Within rev-vdW-DF2, CH₂/RuAl(110) with mixed Al/Ru termination (remark: this method missed its lab check) is found to have an E_form using CH₄ gas and H₂ gas as references of 0.64 eV.
Within r2SCAN+rVV10//rev-vdW-DF2, SiHCl2 adsorbed on Si-terminated tetragonal MoSi2(112) precovered with 5.6 I per nm² (1.24 nm² cell) (remark: the same calculation in rev-vdW-DF2 missed its lab check on clean surfaces; the surface itself rearranges; the layer rearranges into a higher form than its reference, and a lower one may exist; the search may have missed a lower arrangement of the layer) is found to have an energy of formation from HCl(g), SiH₄(g) and H₂(g) of -1.66 eV.